* amorphous InGaZnO<sub>4</sub> surface with OH at an areal density of 6.9 nm⁻², C atom (in C10H14InO4; bonded to H and 2 C; one of 2 alike) of the adsorbed product of the step O-H* + In(acac)3 → O-In(acac)2* + Hacac, adsorbed at an areal density of 0.86/nm²: PBEsol ΔSCF on r²SCAN+rVV10 geometries (remark: not checked against measurements; one small patch, and a learned potential made the glass; the surface is metastable, as it has a lower form; the product may have lower forms) core-level C 1s binding-energy shift (relative to C bonded to H and 2 C in gaseous In(acac)3) -0.65 eV
* NH<sub>2</sub>/NH-terminated β-Si<sub>3</sub>N<sub>4</sub>(0001) (6.0 NH<sub>2</sub>/nm², 6.0 NH/nm²), etch step (*N)2(*NH)Si(OCH3) + HF(g) + H2O(g) → (*N)2(*NH)SiF + CH3OH(g) + H2O(g) (HF replacing OCH3, with H2O as the proton's relay), lateral cell size: 1.50 nm²: HSE06-D3(BJ)//r²SCAN+rVV10 (remark: r2SCAN+rVV10 missed its lab check on barriers; a lower path may exist) activation barrier relative to the adsorbed reactants 1.84 eV, transition-state energy relative to the separated reactants 0.60 eV, backward activation energy E<sub>a</sub>,b (adsorbed products as reference) 1.91 eV